Calculations on Li2RhO3 in Fddd with hybrid DFT (HSE06) yield a theoretical band gap of 1.23 eV.